Formula  Case  Theory  Remark  Gibbs free energy of association of the separated reactants into the reactant complex at 25 °C [kJ/mol]  Relative Gibbs energy of TS1 (Mo-F formation, 25 °C, separated reactants taken as zero) [kJ/mol]  Gibbs free energy of the first intermediate (bond intact, new non-water ligand on the metal) relative to the separated reactants at 25 °C [kJ/mol]  G_rel of the second TS (H transfer and Mo–F bond formation, 25 °C, zero at the isolated reactants) [kJ/mol]  Second-intermediate free energy referenced to the free reactants (bond not yet broken, entering group other than water bonded to the metal, 25 °C) [kJ/mol]  Free energy of the H-transfer transition state TS3 relative to the isolated reactants at 25 °C [kJ/mol]
HF2⁻ attack on a MoO2(OH)-OMoO2OH cluster representing MoO3 with Mo–O bond rupture in aqueous medium  4 additional explicit water molecules, 1 M etchant, pathway in which the metal first binds the incoming group  PBE0-D3(BJ)/SMD//B3LYP-D4  this method missed its lab check; includes the metal's uptake of water; the metal may hold too few waters; forms with a further bridge, which can be much lower, were left out  -33.7  -14.5  -40.3  -19.6  -31.2  -29.8